PBEsol run on monoclinic Ga3AlInAsSb4 in Cm (remark: doubtful: the gap is so narrow that the bands may be crossed or inverted) finished: calculated band gap = 0.12 eV
PBEsol run on wurtzite SnC in P63mc, (10-10) surface, 15.4 Å film, hydrogen-capped finished: ionization potential = 4.41 eV